HSE06-D3(BJ)//r²SCAN+rVV10 gives the reaction [C6H5FN]* + HfCl4 → Cl* + [C6H5FN]HfCl3 at a full inhibitor layer of FC6H4NH2 (bound by FC6H4NH2 + OH* → C6H5NF* + H2O; 3.3 per nm²) on amorphous HfO2 surface with an OH density of 6.7 nm⁻² (surface cell area 1.19 nm²) (remark: not checked against measurements; one patch of a glass that a learned potential made) a reaction energy between isolated reactants and isolated products of 0.04 eV.